[PBE] InLiO [#12]: average Li-site bond length (2 nearest neighbors) = 1.897 Å
[PBEsol] La3LiAu2O6 [#12]: average Li-site bond length (2 nearest neighbors) = 1.871 Å
[PBE] ordered Na0.5Li0.5ScO2 [#12]: average Li-site bond length (2 nearest neighbors) = 2.320 Å